DFT results

formula; space group; system; theory; result
HfMoSn₂Se₈; C2/m, #12; -1.5% isotropic strain within the (010) plane; HSE; computed band gap Eg 0.00 eV
Ta3Co4Ge4; Immm; -; r²SCAN; cell volume per atom 13.6 Å³/atom